DFT results

When the H-decorated asymmetric Σ75 (3 -4 0)/(2 -11 10) grain boundary (52.2°) in bcc Mo (lowest arrangement found, 2.69 solute atoms per nm²) is calculated with PBEsol (remark: not checked against measurements), the average segregation energy per solute atom (reference: most stable site in bulk Mo, negative if bound) is -0.91 eV.